Simulation summary

## ScPS2 (space group C2/c)
r2SCAN results
heat of formation: -1.01 eV/atom

## Co3Ge2 (space group R-3m)
r2SCAN results
remark: doubtful: it includes the strain energy of another functional's geometry
heat of formation: -0.02 eV/atom